Simulation summary

compound; space group; system; method; atomic volume [Å3/atom]
tetragonal TiIrAl5; P4/mmm, No. 123; -; DFT-LDA; 15.7
triclinic In5GaAs3PSb2; P1, No. 1; -1.2% equibiaxial strain in (010); r²SCAN; 28.7
tetragonal HfVSi; P4/nmm, No. 129; -; MACE-MPA-0 (machine-learned potential); 15.9
hexagonal HfWSe2Te2; P-6m2, No. 187; -; r²SCAN+rVV10; 24.9